{"compound": "R-3c Al2O3(01-12) on Pnma TcP3(100)", "method": "r2SCAN+rVV10 with HSE06 band edges", "valence offset (film less substrate) [eV]": -4.04, "conduction offset (film less substrate) [eV]": 3.20}